Formula & Symmetry & Functional & Volume [A^3/atom] \\
\hline
ordered Cd$_{0.75}$Zn$_{0.25}$S$_{0.5}$Se$_{0.5}$ & R$\bar{3}$m & PBEsol & 20.1 \\